First-principles data

[r2SCAN] keatite (silicon dioxide) (space group P43212, no. 96), Pd_Si (site 1 of 2), 1 in 12: substitution energy = 10.80 eV
[HSE06] Co1 Fe2 Mn2 (space group I4/mmm, no. 139), Mg_Mn, 1 in 10 (remark: doubtful: it includes the strain energy of another functional's geometry): substitution energy = -1.55 eV
[HSE06] As1 Ga2 In2 Sb3 (space group Pm, no. 6), P_Sb (site 3 of 3), 1 in 12 (remark: doubtful: it includes the strain energy of another functional's geometry): substitution energy = -0.26 eV
[r2SCAN] Hf2 In3 Mg1 (space group Cmmm, no. 65), Li_Mg, 1 in 6: substitution energy = -0.18 eV
[MS1] InS (space group Pnnm), I substituting for S, 1 in 16 (remark: doubtful: it includes the strain energy of another functional's geometry): substitution energy = 1.50 eV
[mBEEF] Ga1 Hf5 (space group Cmmm, no. 65), Pb_Ga, 1 in 6 (remark: doubtful: it includes the strain energy of another functional's geometry): substitution energy = 0.71 eV
[r2SCAN] Ca2Pt3CuAl4 (space group C222), Cd substituting for Al (site 1 of 3), 1 in 12: substitution energy = 1.17 eV
[MACE-MPA-0 (machine-learned potential)] Ni6 V7 (space group R-3m, no. 166), Hf_V (6-fold site), 1 in 28: substitution energy = 0.13 eV
[HSE06] Co3 Si1 (space group P63/mmc, no. 194), Sn_Co, 1 in 18: substitution energy = 1.00 eV
[HSE06] In6 Y1 Zn1 (space group P4/mmm, no. 123), Al_In (site 1 of 2), 1 in 24 (remark: doubtful: it includes the strain energy of another functional's geometry): substitution energy = 0.31 eV
[r2SCAN+rVV10+SOC] Ni8In2P (space group P4/mmm), S substituting for P, 1 in 4: substitution energy = 0.67 eV
[TM] Ga1 La1 Pd1 (space group P-6m2, no. 187), In_Ga, 1 in 12 (remark: doubtful: it includes the strain energy of another functional's geometry): substitution energy = 0.42 eV
[vdW-DF-C09] α-TiAu, In_Ti, 1 in 16 (remark: doubtful: it includes the strain energy of another functional's geometry): substitution energy = 0.99 eV
[PBEsol] Ag2 Al1 Zn5 (space group I4/mmm, no. 139), Li_Zn (next to 4 Ag, 2 Al and 6 Zn), 1 in 20: substitution energy = -0.75 eV
[PBEsol] Mn1 P1 Sr1 (space group P4/nmm, no. 129), Re_Mn, 1 in 8: substitution energy = 0.73 eV
[AM05] Hf3 N1 Zn3 (space group Fd-3m, no. 227), Co_Zn (12-fold site), 1 in 12 (remark: doubtful: it includes the strain energy of another functional's geometry): substitution energy = -0.07 eV
[PBEsol] orthorhombic BaSi2 (space group Pnma), Zn substituting for Si (site 1 of 3), 1 in 32: substitution energy = 1.11 eV
[PBEsol] Ga2 P1 Ti6 (space group P-62m, no. 189), Al_Ga, 1 in 6: substitution energy = 0.59 eV
[PBEsol] CdO (space group Fm-3m), Te substituting for Cd, 1 in 16: substitution energy = 1.77 eV
[r2SCAN+D3(BJ)-ATM] HgIn4P4S (space group R3m), Ga substituting for In (site 2 of 4), 1 in 16: substitution energy = -0.15 eV
[r2SCAN] As5 Ga5 In2 P2 (space group P1, no. 1), Al_In (next to 4 As), 1 in 4: substitution energy = -0.57 eV
[MACE-MPA-0 (machine-learned potential)] NbMoS2Se2 (space group P3m1), I substituting for Se (next to 3 Nb), 1 in 8 (remark: doubtful: it includes the strain energy of another functional's geometry): substitution energy = 0.45 eV
[HSE06] Ag1 Co2 S4 (space group I41/amd, no. 141), Bi_Ag, 1 in 4: substitution energy = -0.22 eV
[PBEsol] gamma-Nb4N3 (space group I4/mmm), Re substituting for Nb (5-fold site), 1 in 20: substitution energy = 2.88 eV
[r2SCAN] V3Te (space group Pm-3n), I substituting for Te, 1 in 8: substitution energy = 2.18 eV
[SevenNet-l3i5 (machine-learned potential)] Ag3 P1 Se4 (space group Pmn21, no. 31), Bi_Ag (site 2 of 2), 1 in 12: substitution energy = -0.02 eV
[r2SCAN+D3(BJ)-ATM] Ag2 As1 O6 V1 (space group P-1, no. 2), Ti_As, 1 in 4 (remark: doubtful: it includes the strain energy of another functional's geometry): substitution energy = -4.07 eV
[PBEsol+D3(BJ)] InGa4AlSb6 (space group Pm), Sn substituting for Al, 1 in 4 (remark: doubtful: it includes the strain energy of another functional's geometry): substitution energy = 0.56 eV
[r2SCAN] SrZn3 (space group C2/m), Al substituting for Zn (site 3 of 3), 1 in 27: substitution energy = -0.17 eV
[LDA] Ga2 Mg1 Se2 Te2 (space group C2, no. 5), In_Mg, 1 in 5 (remark: doubtful: it includes the strain energy of another functional's geometry): substitution energy = 1.93 eV
[r2SCAN] SrCuGe (space group P4/nmm), Ni substituting for Cu, 1 in 8: substitution energy = -0.06 eV
[r2SCAN+rVV10] Ti2Ni (space group Fd-3m), Pd substituting for Ni, 1 in 8: substitution energy = -0.25 eV